DFT results

Calculations on La3Sc2In2N7 in I4/mmm (constrained to the Y3Sc2In2N7 lattice) with r2SCAN meta-GGA yield a mean nearest-neighbour distance of 2.204 angstrom and a mean bond length between the La site and its 6 nearest neighbours of 2.445 angstrom.
Calculations on Sc5Ag4Sn in P4/mmm (constrained to the Sc5Ag4Al lattice) with r2SCAN meta-GGA yield a mean nearest-neighbour distance of 2.936 angstrom and a mean bond length between the Sn site and its 8 nearest neighbours of 3.055 angstrom.
With DFT (PBEsol), we obtain for InAlAs2 in P3m1 (constrained to the InAlP2 lattice) a mean nearest-neighbour distance of 2.432 angstrom and a mean bond length between the As site and its 4 nearest neighbours of 2.459 angstrom.
With r2SCAN meta-GGA, we obtain for Mn4NiGa5 in P4/mmm (constrained to the Mn4NiAl5 lattice) a mean nearest-neighbour distance of 2.590 angstrom and a mean bond length between the Ga site and its 12 nearest neighbours of 2.651 angstrom.
With HSE06+D3, we obtain for Sn2As2Se5 in P-3m1 (+4.5% shear, axes [1-100] and [0001]) a mean nearest-neighbour distance of 2.716 angstrom, a min. Sn–1NN distance of 2.897 angstrom and a longest Sn–neighbour distance in the first coordination sphere of 2.959 angstrom.
Calculations on HfZrCo2Zn2 in Amm2 (+1.5% shear, axes [010] and [100]) with r2SCAN meta-GGA yield a mean nearest-neighbour distance of 2.549 angstrom, a min. Zr–1NN distance of 2.642 angstrom and a longest Zr–neighbour distance in the first coordination sphere of 3.333 angstrom.
Calculations on Y2Si2O7 in C2/m (constrained to the La2Si2O7 lattice) with HSE06 hybrid DFT yield a mean nearest-neighbour distance of 1.786 angstrom and a mean bond length between the Y site and its 6 nearest neighbours of 2.389 angstrom.
With r2SCAN meta-GGA, we obtain for Ti6PdSe2 in P-62m (on the lattice of Zr6PdSe2) a mean nearest-neighbour distance of 2.788 angstrom and a mean first-shell distance at the Ti site of 3.098 angstrom.